Rb2KTlI4 in P2/m, -1.2% uniaxial strain along [100]
functional: r2SCAN meta-GGA
remark: without LO-TO splitting
highest-frequency Γ mode without LO–TO splitting: 107 1/cm